{"formula": "beta-MoB", "xc": "r²SCAN", "optical absorption per unit volume of a small spherical particle in water between 400 and 700 nm [μm²/μm³]": 16, "optical absorption per unit volume of a small spherical particle in water between 700 and 1350 nm [μm²/μm³]": 3.5}
{"formula": "tetragonal Pb2MnO4", "sg": "P-42_1c", "xc": "HSE06", "theoretical VBM–CBM gap [eV]": 2.5}
{"formula": "orthorhombic RbNaReH9", "sg": "Pnma", "xc": "r²SCAN", "enthalpy of formation [eV/atom]": -0.3}
{"formula": "monoclinic Cs2Ge2S5", "sg": "C2/c", "xc": "r²SCAN+rVV10 shifted to the HSE06 gap", "long-wavelength index of refraction": 2.04, "ε∞": 4.17, "refractive index at a wavelength of 589 nm": 2.12, "optical anisotropy Δn in the long-wavelength limit": 0.018, "birefringence at 589 nm": 0.022, "reciprocal dispersive power": 18}
{"formula": "orthorhombic La6In5Ga", "sg": "Cmmm", "xc": "r²SCAN", "R(450 nm) [%]": 58, "R(550 nm) [%]": 62, "R(633 nm) [%]": 57, "R(650 nm) [%]": 57}
{"formula": "orthorhombic La4RhAu3", "sg": "Pmm2", "xc": "r²SCAN", "interband imaginary permittivity ε″ at 3 eV": 10, "interband imaginary permittivity ε″ at 5 eV": 6.2}
{"formula": "tetragonal LaPtAgAl2", "sg": "P4/nmm", "xc": "r²SCAN", "average volume per atom [Å^3/atom]": 20}
{"formula": "monoclinic LaPuN2I", "sg": "P2_1/m", "xc": "r²SCAN shifted to the HSE06 gap", "refractive index for 589 nm light polarised at an angle of 29° to the a-axis": 2.55, "n at 589 nm along the indicatrix axis 12° from the crystallographic c axis": 3.04, "index of refraction along b at a wavelength of 589 nm": 3.44}
{"formula": "orthorhombic NiAu6Zn5", "sg": "Immm", "xc": "r²SCAN", "optical absorption per unit volume of a small spherical particle in water between 400 and 700 nm [μm²/μm³]": 19, "optical absorption per unit volume of a small spherical particle in water between 700 and 1350 nm [μm²/μm³]": 2.5}
{"formula": "BaRh2GaSn", "sg": "I4mm", "xc": "r²SCAN", "worst-axis ρ0λ [×10⁻¹⁶ Ω m²]": 33.3}
{"formula": "tetragonal Ag2WS4", "sg": "P-42m", "xc": "r²SCAN+rVV10", "principal component of the electric field gradient at the silver site [×10²¹ V/m²]": -5.29, "silver electric field gradient (EFG) asymmetry parameter": 0.14, "principal component of the electric field gradient at the tungsten site [×10²¹ V/m²]": -10.7, "tungsten electric field gradient (EFG) asymmetry parameter": 0.00, "principal component of the electric field gradient at the sulfur site [×10²¹ V/m²]": -3.53, "sulfur electric field gradient (EFG) asymmetry parameter": 0.72}
{"formula": "tetragonal CaTa2Ir2", "sg": "I4/mmm", "xc": "r²SCAN", "R(450 nm) [%]": 39, "R(550 nm) [%]": 41, "R(633 nm) [%]": 42, "R(650 nm) [%]": 42}
{"formula": "rhombohedral Cs3Tl3SrBr8", "sg": "R-3m", "xc": "r²SCAN+rVV10", "electron effective mass [m0]": 0.56}
{"formula": "orthorhombic Sc2Co2Si", "sg": "Immm", "xc": "r²SCAN", "mean Bader charge on scandium atoms [e]": 1.51, "mean Bader charge on cobalt atoms [e]": -1.12, "mean Bader charge on silicon atoms [e]": -0.80}
{"formula": "monoclinic PaMo5O16", "sg": "P2", "xc": "r²SCAN+U", "average volume per atom [Å^3/atom]": 13}
{"formula": "hexagonal GdPdPtIn", "sg": "P6_3mc", "xc": "r²SCAN", "D(EF) with spin-orbit interaction [per eV per atom]": 0.54}
{"formula": "orthorhombic TiRuRhPt", "sg": "Pmmm", "xc": "r²SCAN", "interband imaginary permittivity ε″ at 3 eV": 28, "interband imaginary permittivity ε″ at 5 eV": 6.9}
{"formula": "monoclinic HI3O8", "sg": "P2_1/c", "xc": "r²SCAN+rVV10", "incompressibility [GPa]": 33}
{"formula": "cubic Mg2IrPt", "sg": "Fm-3m", "xc": "r²SCAN", "average volume per atom [Å^3/atom]": 15}
{"formula": "RbGaZrBr6", "sg": "P-31c", "xc": "r²SCAN with spin–orbit coupling", "valence-band spin-splitting energy [meV]": 0.00, "spin-splitting coefficient αVB [eV Å]": 0.00, "conduction-band spin splitting [meV]": 0.00, "linear spin-splitting coefficient of the conduction band [eV Å]": 0.00}
{"formula": "orthorhombic KTl2TaS4", "sg": "Pmn2_1", "xc": "r²SCAN+rVV10", "mean Bader charge on potassium atoms [e]": 0.84, "mean Bader charge on thallium atoms [e]": 0.61, "mean Bader charge on tantalum atoms [e]": 2.07, "mean Bader charge on sulfur atoms [e]": -1.03}
{"formula": "orthorhombic PtHI", "sg": "Ama2", "xc": "r²SCAN+rVV10", "principal component of the electric field gradient at the hydrogen site [×10²¹ V/m²]": -0.76, "hydrogen electric field gradient (EFG) asymmetry parameter": 0.56, "absolute value of the nuclear quadrupole coupling constant of hydrogen [MHz]": 0.053, "highest nuclear quadrupole resonance frequency of hydrogen [MHz]": 0.047, "principal component of the electric field gradient at the iodine site [×10²¹ V/m²]": -54.2, "iodine electric field gradient (EFG) asymmetry parameter": 0.38}
{"formula": "La3Ni3Si7", "sg": "Amm2", "xc": "r²SCAN", "free-carrier plasma energy without interband screening [eV]": 2.94, "unscreened plasma energy (minimum over polarisation directions) [eV]": 1.56, "energy of the lowest plasmon mode [eV]": 15.55, "LSPR quality factor −ε′/ε″ (λ = 633 nm)": 0.05, "total solar absorptance of an opaque surface [%]": 42, "light transmittance τv of a 10 nm layer [%]": 24}
{"formula": "orthorhombic KNa2AlP2", "sg": "Ibam", "xc": "r²SCAN+rVV10 shifted to the HSE06 gap", "theoretical absorption onset energy minus bandgap [eV]": 0.43, "direct optical absorption onset E_onset at 10 μm⁻¹ [eV]": 2.71, "α_direct at λ = 589 nm [per μm]": 0.0064, "limiting efficiency of a 0.5-micrometre-thick solar cell based on the direct absorption spectrum [%]": 14.0}